Simulation summary

r2SCAN run on Ta5NbC3 [P1, No. 1] finished: unit-cell edge length a = 3.115 Å, b = 4.946 Å, cell parameter along the c axis = 8.240 Å
PBE run on SrPtAs [P63/mmc], (11-20) surface, 4.3 Å film finished: surface formation energy = 0.7 J/m2
r2SCAN run on NaLiNb2O6 [R3] finished: mean atomic volume = 12 Å3/atom
PBE run on NiAs-type chromium monotelluride (10-10), 14.0 Å slab (remark: doubtful: it includes the strain energy of another functional's geometry) finished: surface formation energy = 0.4 J/m2
PBEsol run on Sn5Si7 [Cm, No. 8] finished: ΔE_f = 0.1 eV per atom
SevenNet-l3i5 (machine-learned potential) run on CuCr2Se4 [I41/amd], Fe substituting for Cu, 1 in 4 finished: substitution energy = 0.4 eV
PBE+D3(BJ) run on CdZnS2 (11-20) [P3m1, No. 156], 7.9 Å slab (remark: doubtful: it includes the strain energy of another functional's geometry) finished: surface formation energy = 0.5 J/m2
HSE06 run on carbon [Fmmm, No. 69], two-dimensional (2D) nanosheet, 5 ML finished: theoretical bandgap energy = 0.0 eV [measured: C (graphene): band gap 0.5 eV (monolayer, film, epitaxial layer periodically bonded to SiC substrate, grown at 1360 C; not free-standing graphene, angle-resolved photoemission)]
HSE06@PBE run on NaAgN2O4 [Cm, No. 8], C-for-N substitution (CN) (site 2 of 2), 12.5% C doping finished: theoretical widest band gap in the vicinity of the Fermi level = 2.335 eV, theoretical HOMO-LUMO gap = 2.335 eV, total spin magnetic moment of the cell = 1 μB, maximum site-projected spin moment = 0.177 μB
PBEsol+D3(BJ) run on CdZn4Se5 (100) [I-4m2, No. 119], 8.0 Å slab (remark: doubtful: it includes the strain energy of another functional's geometry) finished: surface formation energy = 0.6 J/m2
PBEsol run on SnGeSi [P3m1], As substituting for Ge (site 4 of 4), 8.33% As finished: unit-cell edge length a = 4.152 Å, cell parameter along the c axis = 20.50 Å, average nearest-neighbor distance at the 4-coordinate dopant site = 2.527 Å, ΔV/V (per-atom volumes) = 0.247 %
HSE06@PBE run on LaYNb2O8 [C2, No. 5], neutral vacant O site (VO) (site 3 of 4), simulation box of 24 atoms finished: theoretical widest band gap in the vicinity of the Fermi level = 3.578 eV, theoretical HOMO-LUMO gap = 1.972 eV
PBEsol run on WIrO4 [I4_1md, No. 109], neutral vacant W site (VW), simulation box of 24 atoms finished: density of states N(E) averaged over approximately E_F ± 0.4 eV = 0.415 states/eV per atom
rSCAN run on AgCrSeTe [Cm, No. 8] (remark: doubtful: so small a gap may close between the k-points) finished: theoretical bandgap energy = 0.1 eV
LDA run on MnZnTe2 [Pnnm], (001) surface, 8.3 Å film finished: E_vac − E_F = 4.9 eV
r2SCAN run on Al2CoRu [P4/mmm] finished: incompressibility = 208 GPa
PBEsol+D3 run on MgCdAsCl [P3m1], (11-20) surface, 8.8 Å film (remark: doubtful: the cells may differ in a second way, such as a distortion that only some of them made, so their differences needn't come from the stated change) finished: CBM depth below vacuum = 5.0 eV
PBE+D3 run on SiCO4 [Cc], (010) surface, 11.7 Å film (remark: doubtful: it includes the strain energy of another functional's geometry) finished: surface formation energy = 0.6 J/m2
r2SCAN run on Ni3Sn (100) [Pmmn, No. 59], 6.3 Å slab (remark: doubtful) finished: density of states N(E) averaged over approximately E_F ± 0.2 eV = 1.091 states/eV per atom
PBE run on NiTi2 [Fm-3m, No. 225] finished: unit-cell edge length a = 5.850 Å
PBEsol run on FeMoSi2 [P21] finished: total magnetic moment per atom = 0.1 μ_B/atom
PBEsol run on RuNiAl2 (110) [P4/mmm, No. 123], 4.2 Å slab finished: surface formation energy = 2.3 J/m2
PBEsol run on YSc2InN4 (100) [I4/mmm, No. 139], 7.0 Å slab finished: theoretical bandgap energy = 1.0 eV
PBE run on Ba3ZrTi2O9 [P-3m1, No. 164], neutral O self-interstitial (O_i), simulation box of 30 atoms finished: total spin magnetic moment of the cell = 2 μB, maximum site-projected spin moment = 0.772 μB